DFT results

PBEsol gives Cr6IrRh [Pm-3] (-1% biaxial strain in the (001) plane) a V/N of 11.9 Å³ per atom. PBEsol gives Ti₃N₄ [No. 62] a V/N of 9.8 Å³ per atom. r2SCAN gives CoPt₃Ni₄ [No. 123] a V/N of 12.6 Å³ per atom. MACE-MPA-0 (machine-learned potential) predicts that Hf₂FeSi [No. 63] has a V/N of 16.2 Å³ per atom. PET-OMAD-S (machine-learned potential) predicts that Hg₅BeSe₅Te [No. 25] has a V/N of 27.5 Å³ per atom. PBEsol gives ScPtAuCu [No. 47] (+1.5% biaxial strain in the (001) plane) a V/N of 15.6 Å³ per atom. HSE06 predicts that TaNb2MoCo8 [P3m1] (at 10 GPa) (remark: doubtful) has a V/N of 12.7 Å³ per atom. PBEsol gives Fe₂AgGa₃ [No. 123] (no spin) a V/N of 13.1 Å³ per atom. PBEsol predicts that La2BiTe [Cmme] has a V/N of 34.0 Å³ per atom. PET-OMat-S (machine-learned potential) gives Mo2Ag2CuAl3 [P4mm] a V/N of 15.5 Å³ per atom. SCAN gives Cs₂AgBiBr₆ double perovskite (-1.2% biaxial strain in the (001) plane) a V/N of 35.5 Å³ per atom. PBEsol predicts that W₂CoNiAl₄ [No. 99] has a V/N of 13.3 Å³ per atom.